{"formula": "CaPd4Sn2", "sg": "I4/mcm, tetragonal", "case": "Cd-for-Pd substitution, substituted fraction x = 1/16", "xc": "PET-OMat-S (machine-learned potential)", "ΔE_sub [eV]": 0.67}
{"formula": "Ba2Cd2As3", "sg": "C2/m, monoclinic", "case": "Zn-for-Cd substitution (site 2 of 2), substituted fraction x = 1/12", "xc": "PET-OMat-S (machine-learned potential)", "ΔE_sub [eV]": 0.03}
{"formula": "spinel ZnGa2O4", "case": "As-for-Ga substitution, substituted fraction x = 1/8", "xc": "HSE06", "ΔE_sub [eV]": 4.13}
{"formula": "NbMo2CrN4", "sg": "P3m1", "case": "O substituting for N (next to 6 Mo), 1 in 16", "xc": "PBEsol", "ΔE_sub [eV]": -0.40}